First-principles data

Calculations on substitutional Si_Zr defect at the (100) 180° domain wall of Pca2_1 ZrO2 (with the tetragonal pattern reversed and the polar layers in register, charge 0, defect at (0, 0, 0) of the non-polar parent's cell, one defect per 51 Å² of wall, wall moving with oxygen crossing the cation plane) with HSE06 on r²SCAN+rVV10 geometries (remark: not checked against measurements; the defect partly reverses its neighbours; the wall slides freely from some places; a well on the path isn't counted) yield a highest overall climb for the wall to pass the defect (easier direction) of 0.861 eV and a highest overall climb for the wall to pass the defect (harder direction) of 0.892 eV. Calculations on substitutional La_Hf defect at the (100) 180° domain wall of Pca2_1 HfO2 (unflipped tetragonal distortion, zero polar-layer shift across the wall, q = -1, defect at x = 0, y = 0, z = 0 of the nonpolar parent cell, areal density 1/(51 Å²) on the wall, wall migration with oxygen remaining in the same tetrahedral hole) with PBEsol on r²SCAN+rVV10 geometries (remark: not checked against measurements; the wall slides freely from some places; the fixed cell favours places midway through a step; depends on the cell's width; uncorrected for its images' field, which can attract the wall) yield a highest overall climb for the wall to pass the defect (easier direction) of 0.485 eV and a highest overall climb for the wall to pass the defect (harder direction) of 0.492 eV. Calculations on a vacant O site at the 180° domain wall lying in the (010) plane of the polar o-phase (Pca2₁) of Hf0.5Zr0.5O2 (with the tetragonal pattern kept and the polar layers in register, cations ordered in planes that alternate along c, at +1% biaxial strain across the polar axis, charge +2, defect at (0.25, 0.75, 0.25) of the non-polar parent's cell, 3-fold O site, one defect per 53 Å² of wall, wall moving with oxygen staying in its cation tetrahedron) with r²SCAN on r²SCAN+rVV10 geometries (remark: not checked against measurements; the periodic cell distorts the wall's potential step; the wall slides freely from some places; uncorrected for its images' field, which can attract the wall) yield a highest overall climb for the wall to pass the defect (easier direction) of 0.671 eV and a highest overall climb for the wall to pass the defect (harder direction) of 0.693 eV. With LDA on r²SCAN+rVV10 geometries, we obtain for a substitutional Al atom occupying the Hf site at the (011) wall between head-to-tail 90° domains in polar orthorhombic Hf0.5Zr0.5O2 (Pca21) (a twin that exchanges b and c, by the operation (a,c,b), cations ordered in planes that alternate along a, charge -1, defect at (0, 0, 0) of the non-polar parent's cell, one defect per 75 Å² of wall, wall moving with oxygen staying in its cation tetrahedron) (remark: not checked against measurements; the periodic cell distorts the wall's potential step; the wall slides freely from some places; uncorrected for its images' field, which can attract the wall) a highest overall climb for the wall to pass the defect (easier direction) of 0.365 eV and a highest overall climb for the wall to pass the defect (harder direction) of 0.428 eV. Calculations on Y in place of Hf paired with a vacancy of O at the 180° domain wall on (100) in polar orthorhombic (Pca21) HfO2 (with the tetragonal pattern kept and the polar layers in register, charge +1, defect at (0, 0, 0) and (0.25, -0.25, -0.25) of the non-polar parent's cell, 3-fold O site, one defect per 51 Å² of wall, wall moving with oxygen staying in its cation tetrahedron) with r²SCAN+rVV10 (remark: not checked against measurements; the wall slides freely from some places; the fixed cell favours places midway through a step; depends on the cell's width; uncorrected for its images' field, which can attract the wall) yield a highest overall climb for the wall to pass the defect (easier direction) of 0.808 eV and a highest overall climb for the wall to pass the defect (harder direction) of 1.076 eV. Calculations on substitutional Al_Hf defect at the (100) 180° domain wall of Pca2_1 HfO2 (unflipped tetragonal distortion, zero polar-layer shift across the wall, q = -1, defect at x = 0.5, y = 0, z = 0.5 of the nonpolar parent cell, areal density 1/(51 Å²) on the wall, wall migration with oxygen remaining in the same tetrahedral hole) with r²SCAN+rVV10 (remark: not checked against measurements; the wall slides freely from some places; the fixed cell favours places midway through a step; depends on the cell's width; uncorrected for its images' field, which can attract the wall) yield a highest overall climb for the wall to pass the defect (easier direction) of 0.850 eV and a highest overall climb for the wall to pass the defect (harder direction) of 0.853 eV. Calculations on paired Mg_Ga and O_N substituents at the 180° DW on (10-10) in wz-GaN (IDB* (zigzag) domain wall, total defect charge q = 0, defect at x, y, z = (0.333, 0.667, 0) and (-0.333, 0.333, 0) in the non-polar parent phase cell, one per 99 Å² of wall area, no bowing or kinks during wall motion) with HSE06 on r²SCAN+rVV10 geometries (remark: not checked against measurements) yield a highest overall climb for the wall to pass the defect (easier direction) of 3.720 eV, a highest overall climb for the wall to pass the defect (harder direction) of 3.744 eV and a barrier for the same area of wall without the defect of 3.425 eV. With PBEsol on r²SCAN+rVV10 geometries, we obtain for Sc in place of Al paired with Sc in place of Al at the 180° domain wall on (10-10) in wurtzite AlN (the zigzag inversion boundary IDB*, charge 0, defect at (0.333, 0.667, 0) and (-0.667, -0.333, 0) of the non-polar parent's cell, one defect per 93 Å² of wall, wall moving held flat) (remark: not checked against measurements) a highest overall climb for the wall to pass the defect (easier direction) of 2.947 eV, a highest overall climb for the wall to pass the defect (harder direction) of 2.970 eV and a barrier for the same area of wall without the defect of 2.868 eV. With PBEsol on r²SCAN+rVV10 geometries, we obtain for a substitutional Si atom occupying the Hf site at the (011) wall between head-to-tail 90° domains in polar orthorhombic Hf0.5Zr0.5O2 (Pca21) (a twin that exchanges b and c, by the operation (a,c,b), cations ordered in planes that alternate along a, charge 0, defect at (0, 0, 0) of the non-polar parent's cell, one defect per 75 Å² of wall, wall moving with oxygen staying in its cation tetrahedron) (remark: not checked against measurements; the wall slides freely from some places; only estimated from the clean wall's barrier) a highest overall climb for the wall to pass the defect (easier direction) of 0.477 eV and a highest overall climb for the wall to pass the defect (harder direction) of 0.478 eV.